Computed values

hybrid DFT (HSE06) predicts that interstitial H near the SiO2/4H-SiC interfaces on both polar faces (model 3) (4.9 Å into the 4H-SiC from interface 1, the Si face, (0001), of 4H-SiC against SiO2, bonded to 1 C + 1 Si at charge +1, bonded to 3 Si at charge -1) (remark: one site in one model) has a total spin magnetic moment (q = -1) of 0.00 Bohr magnetons, a distance from the H atom to its nearest bonded neighbor, Si, in the -1 charge state of 1.744 Å and a partial charge of the hydrogen atom from intrinsic atomic orbitals, charge state -1 of -0.30 e.